compound, space group, system, theory, net magnetization [Bohr magnetons per atom]
Co2PtNi8, C2/m, "(001) surface, 5.4 Å film", BEEF-vdW, 0.87